First-principles data

formula & space group & case & functional & lowest optical phonon at the zone centre (negative if imaginary) [cm⁻¹] \\
\hline
tetragonal Co₂RhTa & P4/mmm, #123 & - & DFT-PBEsol & 139.0 \\
tetragonal TiHfN₂ & P4/nmm, #129 & - & PET-MAD-S 1.6 (machine-learned potential) & 94.63 \\
rhombohedral BiSbSeTe₂ & R3m, #160 & +3.6% biaxial strain in the (0001) plane, other dimensions held & PET-OMat-S+D3(BJ) (machine-learned potential) & 37.44 \\
monoclinic ZnHgCdSe₃ & Cm, #8 & - & PET-OMAD-S (machine-learned potential) & 29.61 \\
PtSe₂ & - & freestanding sheet, on the lattice of ZrSe2 & PW91 & 165.1 \\
cubic InKNa₂F₆ & Fm3̄m, #225 & - & PET-MAD-S 1.6 (machine-learned potential) & -133.9 \\
CaBi2Pb & P4/mmm & - & DFT-PBEsol & 55.38 \\
hexagonal YCs₂AsSe & P6̄m2, #187 & +1.6% uniaxial strain along [11-20] & DFT-PBEsol & -50.49 \\
tetragonal Hg₅Se₂Te₃ & I4̄m2, #119 & - & PET-OMAD-S (machine-learned potential) & 12.29 \\
SrSn2As2 & R-3m & - & MACE-MPA-0 (machine-learned potential) & 56.05 \\
orthorhombic SnGeO₄ & Cmmm, #65 & at 2.5 GPa & rigid-ion Morse (force field) & 172.2 \\
MnFe3 & P2/m & - & MEAM (force field) & 112.5 \\